When zinc manganese sulfide (Zn3MnS4) (I-42m) is calculated with HSE06, the theoretical electronic band gap is 3.28 eV.

When indium tin oxide (In4SnO7) (Pmn21) is calculated with r2SCAN, the theoretical electronic band gap is 1.39 eV.

When Cd3TeS2 (Fdd2) is calculated with HSE06, the theoretical electronic band gap is 1.63 eV.

When M'-TaErO4 is calculated with HSE06 (remark: 4f levels left out), the theoretical electronic band gap is 5.71 eV.